When the (10-10) surface of trigonal V2W7 (P-3m1, no. 164) (slab thickness = 15.2 Å) is calculated with PBEsol, the N(E) within ~0.2 eV of EF is 0.584 states/eV per atom.

When a substitutional Zr impurity at the In site in zinc blende indium mononitride (doped with 12.5% zirconium) is calculated with r2SCAN, the unit-cell edge length a is 5.017 Å, the average of the 4 shortest interatomic distances from the doping site is 2.094 Å and the per-atom volume change ΔV/V0 is 1.058 %.

We ran r²SCAN+D3(BJ)+SOC on the (101) surface of LaCu2Zn4 (I4/mmm) (8.0 Å film) and found that its N(E) within ~0.2 eV of EF is 0.529 states/eV per atom.

When a substitutional Cu impurity at the Zn site (site 5 of 6) in trigonal Cd2Zn6S5Te3 (P3m1, no. 156) (1-in-18 replacement) is calculated with LDA (remark: doubtful: it includes the strain energy of another functional's geometry), the substitution energy is 0.7 eV.

We ran r2SCAN on the (110) surface of Cs2KNiF6 (Fm-3m) (6.3 Å film) and found that its avg. NN distance rNN is 2.143 Å, its vertical distance between the film's topmost and bottommost nuclei is 5.182 Å and its min. internuclear distance is 1.796 Å.

We ran PBEsol+D3(BJ) on a substitutional Cd impurity at the Al site (site 2 of 2) in monoclinic ordered Ga0.4Al0.6P (C2, no. 5) (1-in-9 replacement) (remark: doubtful: it includes the strain energy of another functional's geometry) and found that its substitution energy is 2.0 eV.

We ran PBEsol on the (10-10) surface of trigonal RhCo3Pt2 (P-3m1, no. 164) (slab thickness = 4.6 Å) and found that its surface energy γ is 2.4 J m⁻².

We ran r²SCAN+D3(BJ)+SOC on CuBiSF2 (Cmcm) and found that its electron effective mass is 0.67 mₑ.

When the (100) surface of tetragonal PtPd3Ni4 (I4/mmm, no. 139) (slab thickness = 5.7 Å) is calculated with PBEsol, the N(E) within ~0.2 eV of EF is 1.676 states/eV per atom, the spin polarization near the Fermi level is -62.51 % and the max. atomic spin moment ms is 0.878 Bohr magnetons.

When neutral antisite Mg on the Cr sublattice in rhombohedral Mg2Cr3GaS8 (R-3m, no. 166) (28 atoms per supercell) is calculated with HSE06 (remark: not the ground state), the calculated max. energy gap near EF is 1.651 eV, the calculated energy gap between occupied and unoccupied states is 0.000 eV, the total spin magnetic moment of the cell is 14 Bohr magnetons and the max. atomic spin moment ms is 3.067 Bohr magnetons.

When YTi2Co3 (P4/mmm) is calculated with PBEsol, the N(E) within ~0.4 eV of EF is 0.861 states/eV per atom.

We ran LDA on a substitutional N impurity at the Si site (site 1 of 7) in orthorhombic ordered Sn0.3Si0.7 (Imm2, no. 44) (1-in-21 replacement) and found that its N(E) within ~0.4 eV of EF is 0.174 states/eV per atom.

We ran r2SCAN on a substitutional Zn impurity at the Tl site in rhombohedral NaSr2TlCl6 (R3, no. 146) (1-in-4 replacement) and found that its calculated max. energy gap near EF is 2.284 eV and its calculated energy gap between occupied and unoccupied states is 1.190 eV.

When neutral antisite Hf on the Ba sublattice (6-fold site) in monoclinic Ba2HfS4 (P2_1/m, no. 11) (28 atoms per supercell) is calculated with HSE06, the average outward relaxation of the first-neighbor shell around the defect is -0.540 Å and the largest host-atom relaxation distance is 0.679 Å.

We ran LDA on the (11-20) surface of hexagonal MgZnIn (P-6m2, no. 187) (slab thickness = 13.9 Å) and found that its N(E) within ~0.2 eV of EF is 0.399 states/eV per atom.

When a neutral Pt interstitial in tetragonal MgSc2Pt2 (P4/mbm, no. 127) (pure-element reservoirs, 30-atom supercell) is calculated with optPBE-vdW (remark: doubtful: it includes the strain energy of another functional's geometry), the formation energy is 0.0 eV.